First-principles data

Formula	Method	Grain boundary energy per unit area [J/m2]	E_seg [eV per solute]	Energy of segregation of the least tightly bound solute [eV]	Expansion normal to the grain boundary [Å]
Al Σ5(210) with two Co	PBE	-0.479	-1.16	-1.32	0.671